Calculated properties

## orthorhombic AsNbPTa [Imm2, orthorhombic]
PBE results
lattice constant a: 3.375 Å
lattice constant b: 3.432 Å
lattice constant c: 11.58 Å
density: 9.398 g/cm³
mean distance to the nearest neighbour: 2.562 Å
shortest distance from As to its first shell of neighbours: 2.610 Å

## monoclinic GeMg2N4Si [Pc, monoclinic]
PET-MAD-S 1.6+D3(BJ) (machine-learned potential) results
lowest optical phonon at the zone centre (negative if imaginary): 189.0 cm⁻¹

## tetragonal AsNaZn [P4/nmm, tetragonal]
PBEsol results
formation energy: -0.40 eV/atom

## trigonal Cd2HgS4Zn [P3m1, trigonal], P3m1 configuration, 30% heteroatomic pairs
PBE results
hole mass (harmonic mean over directions): 0.306 m_e